Calculated properties

formula  space group  system  functional  remark  result
clean Si(100)-p(2×2) surface with asymmetric dimers  -  Si atom (in C6H16NSi; bonded to 2 H and N, and to Si of the surface) of reacted SiH3(NiPr2) (split into C6H16NSi (on Si) and H (on Si)), at a coverage of 0.85/nm²  r²SCAN on r²SCAN+rVV10 geometries  other products may be lower  ground-state Bader charge of Si 1.77 e; Q_Bader of Si (final state, incl. core-hole charge) 1.02 e; Bader electrons gained by the adsorbate upon core-hole creation (overestimates the charge transfer) 0.71
CH3C(CH2)OH(a) → CH3C(CH)OH(a) + H(a) on the Si-terminated (111) face of CoSi2  -  -  harmonic transition-state theory on RPBE//rev-vdW-DF2  -  decadic logarithm of the forward rate coefficient in s⁻¹ at 200 °C 7.5; decadic logarithm of the forward rate coefficient in s⁻¹ at 300 °C 8.4; decadic logarithm of the forward rate coefficient in s⁻¹ at 400 °C 9.0; log10 of the reverse rate constant in s⁻¹ at 300 °C, per site at unit coverages 7.2; log10 of the probability of reaction per surface impingement from the gas at 300 °C -7.8
the 180° domain wall on (100) in polar orthorhombic (Pca21) HfO2  -  with the tetragonal pattern kept and the polar layers shifted by half a cell, strained across the polar axis by 0% along a and +1.5% along b  HSE06 on r²SCAN+rVV10 geometries  not checked against measurements  domain wall energy density 318.7 mJ/m²
bare amorphous InGaZnO4 substrate  -  Cl atom (bonded to Si; Cl-Si 2.19 Å) of intact adsorbed Si2Cl6, at a coverage of 0.86/nm²  HSE06 ΔSCF on r²SCAN+rVV10 geometries  not checked against measurements; one small patch, and a learned potential made the glass; at best metastable, as a reacted form is lower  Cl 2p3/2 binding energy shift relative to Cl bonded to Si in gas-phase Si2Cl6 -1.95 eV
bond-breaking step MoOCl4* → MoCl4* + O* on oxygen-precovered molybdenum (321), 10.8 O nm⁻²  -  surface cell area 1.11 nm²  r²SCAN+rVV10//rev-vdW-DF2  the same calculation in rev-vdW-DF2 missed its lab check on clean surfaces' barriers; the layer rearranges into a higher form than its reference, and a lower one may exist; the barrier may be far too high, as the top wasn't joined to the reactant; no saddle, as the path falls straight to the products  highest energy on the proposed pathway, relative to the vapor-phase reactant -3.29 eV
gaseous GaMe3(CO)  -  name: carbonyltrimethylgallium  r²SCAN-D4//ωB97X-D3(BJ)  not checked against measurements  ionisation energy (vertical) 8.97 eV; IE_ad 8.11 eV; EA_adiab 0.66 eV; vertical detachment energy of the anion 1.41 eV
unsupported 8-cation-layer ZrO2 (001) slab cleaved from the tetragonal P42/nmc phase  -  Miller indices referred to a 3.6 × 3.6 × 5.2 Å cell, 2 H2O adsorbed per 26 Å² surface cell on each side  r²SCAN+rVV10  not checked against measurements; it may have no barrier to the lower form; only metastable  energy above the monoclinic bulk (space group P21/c), with H2O referenced to the free molecule at 0 K 101.1 meV per cation; energy relative to the most stable structure found for this film 87 meV per cation
reaction Ir(acac)(CO)2(g) + 19/4 O2(g) → Ir(s) + 3 CO2(g) + 4 CO(g) + 7/2 H2O(g)  -  acac: acetylacetonate  CCSD(T) with measured sublimation enthalpies  -  change in enthalpy on reaction, ΔH, at 298 K -18.81 eV
hydrogenated amorphous silicon carbide (SiC:H) with 42% H (modelled as Si40C44H60)  -  reaction Si-H + H2O → Si-OH + H2 of one molecule with one Si-H bond, at the bond with the lowest transition state found  rev-vdW-DF2 on r²SCAN+rVV10 geometries  barely checked against measurements; the glass is a bond-switching model; probably about 0.2 eV too low, to judge by coupled cluster on molecules  energy barrier relative to the most stable pre-reaction complex at the bond 1.35 eV
h-BN  P63/mmc  H_{i}, at the measured lattice, charge 0, spin 1/2, about C3v symmetry, nucleus: N with 3 B at 1.44 to 1.48 Å, 2.13 Å from the atom with the most spin, mean of 3 alike  hybrid DFT (HSE06)  this charge is never the stable one  isotropic part of the nitrogen-14 hyperfine tensor 13.2 MHz; ¹⁴N dipolar HFCC A_dip (A∥ = A_iso + 2A_dip) 6.33 MHz; quadrupolar coupling constant C_Q for nitrogen-14 0.57 MHz; η 0.68; site spin magnetisation (Voronoi-cell integration) 0.113 electrons; s-projected spin magnetization within the atom's PAW sphere 0.006 electrons
gaseous CHFI2⁺  -  doublet, rearranged, cation of: fluorodiiodomethane  ωB97X-D3(BJ)  -  C–H interatomic distance 1.088 Å; C–F interatomic distance 1.318 Å; shortest d(C–I) 2.129 Å
amorphous multicomponent oxide with In, Ga and Zn cations in a mole ratio of 1:3:2  -  Ga atom (neighbours O at 1.85, 1.86 and 1.87 Å; nearest metal Zn at 2.74 Å; 2.48 Å from the defect) with the most spin in its sphere at an O vacancy holding one H (charge 0; as H on metal; the missing O was bonded to 3 Ga; nearest metals Ga at 1.9 Å, Ga at 1.9 Å, Ga at 2.5 Å, Ga at 3.3 Å and Ga at 3.3 Å)  DFT (r2SCAN)  a learned potential made the glass; this form is never the stable one in HSE06  s-projected atomic spin population (PAW sphere) 0.089 electrons; p-projected spin density integrated over the atomic PAW sphere 0.098 electrons; spin-up minus spin-down d occupation in the atom's PAW sphere 0.012 electrons
(Ca, Zr)-codoped w-AlN with Ca on 12.5% and Zr on 12.5% of cation sites  -  cell and ions relaxed to zero stress, single Al36Ca6Zr6N48 SQS cell  r²SCAN+rVV10  -  mean Z*_⊥(N), perpendicular to c -2.70 e; average Born effective charge of N along the c axis -2.84 e
Cu monomer on Ru(0001) with a quarter of the first-layer atoms replaced by Pt  -  -  RPBE  the same calculation in r2SCAN+rVV10 missed its lab check on metal adatoms; the added element's arrangement is assumed  adatom adsorption energy E_ads (gas-phase atom as zero, negative if bound) -2.690 eV
AlN(0001), with NH2 on three in four of the top Al atoms and NH3 on the rest, after replacing 9.0 NH2 per nm² by F  -  1.00 nm² cell  r²SCAN+rVV10  the polar slab has an unscreened field  vacuum level shift relative to the unmodified surface, referenced to the electrostatic potential deep in the slab 1.78 eV
gaseous MoOFCl⁻  -  doublet, anion of: chlorofluorooxomolybdenum  ωB97X-D3(BJ)  -  harmonic vibrational wavenumber (mode 1 of 6, in increasing order) 123 cm⁻¹; harmonic vibrational wavenumber (mode 2 of 6, in increasing order) 163 cm⁻¹; harmonic vibrational wavenumber (mode 3 of 6, in increasing order) 205 cm⁻¹; harmonic vibrational wavenumber (mode 4 of 6, in increasing order) 350 cm⁻¹; harmonic vibrational wavenumber (mode 5 of 6, in increasing order) 568 cm⁻¹; harmonic vibrational wavenumber (mode 6 of 6, in increasing order) 1040 cm⁻¹